DFT results

crystal; symmetry; case; method; remark; result
Lu2CoAl3; P63/mmc; (10-11) surface, ending in half a plane of Co over Al; DFT (r2SCAN); -; atom-projected moment m of the Co atoms closest to the surface 1.43 Bohr magnetons
CuH₃Na₂; Cmce; Mg-on-Na substitution, Wyckoff site 8f, x = 0, y = 0.15, z = 0.57, chemical potentials fixed by the decomposition phases; r2SCAN with HSE06 band edges; -; defect formation enthalpy with the Fermi energy at midgap 0.87 eV
Cu₂GaRuSc₄; R-3m; (10-11) face, outermost layer a half layer of Ga, subsurface Sc; DFT (r2SCAN); -; work function 3.55 eV
molybdenum(IV) telluride; P-6m2; F-on-Te substitution, Wyckoff site 2h, x = 1/3, y = 2/3, z = 0.08; r2SCAN+rVV10 with HSE06 band edges; -; "number of unpaired electrons per defect of charge +1 0.00; number of unpaired electrons per defect of charge 0 1"
4H-carborundum; -; defect pair of Si on the C site and Si on the C site; hybrid DFT (HSE06); -; "binding energy (energy released on pairing) for (Si_C-Si_C)²⁺ formed from Si_C⁺ + Si_C⁺ 1.32 eV; binding energy (energy released on pairing) for (Si_C-Si_C)⁺ formed from Si_C⁰ + Si_C⁺ 0.90 eV; binding energy (energy released on pairing) for (Si_C-Si_C)⁰ formed from Si_C⁰ + Si_C⁰ 0.08 eV"
Al₄MgO₇; C2/c; (110) face, outermost layer O, subsurface Al; DFT (r2SCAN); -; vertical relaxation of surface oxygen (negative towards the centre of the slab) 0.05 Å
C₂₂H₁₂N₄; P-1; S-on-N substitution, 2i, frac. coords. 0.39 0.5 0.82, atomic μ fixed by the host's decomposition phases; r2SCAN+rVV10 with HSE06 band edges; further charges may be stable; "formation energy at the VBM for charge state 0 0.62 eV; formation energy at the VBM for charge state -1 2.39 eV"
CaAl2Si2-type As₂BaMg₂; -; (0001) face, outermost layer a half layer of Ba, subsurface As, from the bulk band edges; hybrid DFT (HSE06); The ionisation energy lies outside the usual range, so it may be wrong; CBM depth below vacuum 0.04 eV
AgAl₂CuS₄; I-42m; (102) face, outermost layer S, subsurface AgCuAl₂S₂; DFT (r2SCAN); -; scalar surface stress ½ Tr f (positive if tensile) 0.5 N/m
SrLaAsSe; R3m; Pr on La's site, in the growth that favours it most; r2SCAN+rVV10 with HSE06 band edges; -; defect formation enthalpy with the Fermi energy at midgap 0.10 eV
zinc-blende SiGe; F-43m; As on Si's site next to Sb on Si's site, an ordered alloy; hybrid DFT (HSE06); shallow levels aren't counted; "maximum stable defect charge q 2 e; minimum stable defect charge q 1 e"
Al₂S₂Se₂Zn; C2; (001) face, outermost layer a half layer of AlSe₂, subsurface ZnAlS₂, from the bulk band edges; hybrid DFT (HSE06); -; ionization energy 7.31 eV